Calculated properties

crystal & symmetry & case & theory & remark & highest-frequency Γ mode without LO–TO splitting [cm-1] \\
\hline
Rb$_2$LiIrBr$_6$ & P-3m1, no. 164 & - & DFT-r2SCAN & without LO-TO splitting & 272 \\
TiHfGaAl & Pmmm, no. 47 & - & MACE-MPA-0 (machine-learned potential) & without LO-TO splitting & 274 \\
Lu2Rh2Sb & Immm & - & DFT-PBEsol & without LO-TO splitting & 212 \\
Sr$_2$SH$_2$ & I4/mmm, no. 139 & - & DFT-r2SCAN & without LO-TO splitting & 987 \\
InGa2BSb3P & Cm & - & DFT-HSE06 & without LO-TO splitting & 588 \\
AlB$_3$As$_4$ & R3m, no. 160 & at 20 GPa & GFN1-xTB (tight binding) & without LO-TO splitting & 779 \\
ZrV$_2$N & P4/nmm, no. 129 & - & PET-OMAD-S (machine-learned potential) & without LO-TO splitting & 548 \\
Zn$_4$AsPN$_6$ & Cm, no. 8 & +2% equibiaxial strain in (010) & DFT-PBEsol & without LO-TO splitting & 915 \\
Hf2PtS6 & P-3m1 & -1% uniaxial strain along [11-20] & HSE06+D3 & without LO-TO splitting & 353 \\
Y2CoPtB & P4/mmm & -1.5% biaxial strain in the (110) plane & DFT-PBEsol & without LO-TO splitting & 842 \\
TeN$_2$ & Fd-3m, no. 227 & - & DFT-r2SCAN & doubtful; without LO-TO splitting & 1164 \\
Fe3PdC & Pm-3m & - & MACE-MPA-0 (machine-learned potential) & without LO-TO splitting & 568 \\